DFT results

| Formula | Space group | System | Functional | Remark | Computed VBM–CBM gap [eV] |
|---|---|---|---|---|---|
| ordered Ga0.5Al0.5N | No. 6 | - | GGA-PBE | - | 1.80 |
| Al2AsBi | No. 156 | - | HSE | doubtful: the step to a band edge, which was taken from another method's bands, may not hold here | 0.25 |
| ordered SrHf0.5Zr0.5O3 | No. 123 | - | GGA-PBE | - | 3.42 |
| Ge2HfSi2Ta | No. 5 | lattice fixed to that of TiTaGe2Si2 | GGA-PBEsol | - | 0.00 |